Q: What does r2SCAN+rVV10 give for w-GaN with Ca at 18.8% of the metal sites and charge-balancing vacancies at 6.25% of the N sites (stress-free, one quasi-random Ga39Ca9N45 cell)?
A: The mean Bader charge of Ga is 1.61 e, the mean Bader charge of Ca is 1.45 e and the mean Bader charge of N is -1.68 e.

Q: What does r2SCAN+rVV10 give for zinc blende GaN co-doped with 16.7% Mg and 16.7% Ge on the cation sites (stress-free, one quasi-random Ga32Mg8Ge8N48 cell)?
A: The mean Bader charge of Ga is 1.65 e, the mean Bader charge of Ge is 2.05 e, the mean Bader charge of Mg is 1.69 e and the mean Bader charge of N is -1.72 e.